DFT results

gaseous SiCl3(Me-amd), name: trichloro(N,N'-dimethylacetamidinato)silane by binary-encounter-Bethe (BEB) theory on Hartree-Fock orbitals with an ωB97M-V threshold (remark: not checked against measurements) → total EI cross section (10 eV) 0.153 Å², total EI cross section (12 eV) 0.628 Å², total EI cross section (15 eV) 3.01 Å², total EI cross section (20 eV) 8.35 Å², total EI cross section (30 eV) 16.5 Å², total EI cross section (50 eV) 23.5 Å²
reaction Ru(C2H5)Cp(CO)2* → Ru(CH3CH)Cp(CO)2* + H* on Ru(0001) precovered with 1.3 (Cp) per nm², simulation cell of 1.59 nm² in the surface plane by r2SCAN+rVV10//rev-vdW-DF2 (remark: the same calculation in rev-vdW-DF2 missed its lab check on clean surfaces' barriers) → intrinsic activation energy of the surface step, from the adsorbed reactant 0.26 eV, E_a,app (from the gas-phase reactant) -2.97 eV, E_TS(covered) − E_TS(clean), both relative to the gas phase 0.09 eV